DFT results

Mg2ScPd2 (C2/m) | HSE06 | lowest zone-center optical phonon frequency (negative if imaginary): 82.75 cm^-1
TiAl3-type Pd3In, at a pressure of 2.5 GPa | HSE06 | lowest zone-center optical phonon frequency (negative if imaginary): 138.5 cm^-1